Calculated properties

Calculations on Sb2Se2Te (R-3m) ([11-20]–[0001] shear strain: +1.5%) with r2SCAN+D3(BJ) (remark: without LO-TO splitting) yield a highest-frequency Γ mode without LO–TO splitting of 197 cm⁻¹.

With GGA-PBEsol, we obtain for Mn2CoGe (F-43m) (-0.75% uniaxial strain along [001]) (remark: doubtful; without LO-TO splitting) a highest-frequency Γ mode without LO–TO splitting of 269 cm⁻¹.

Calculations on titanium tantalum niobium carbide (TiTa4NbC6) (P3m1) with PET-MAD-S 1.6 (machine-learned potential) (remark: without LO-TO splitting) yield a highest-frequency Γ mode without LO–TO splitting of 643 cm⁻¹.

Calculations on the Ta-W-Ru compound Ta2W2Ru (C2/m) with r²SCAN (remark: without LO-TO splitting) yield a highest-frequency Γ mode without LO–TO splitting of 201 cm⁻¹.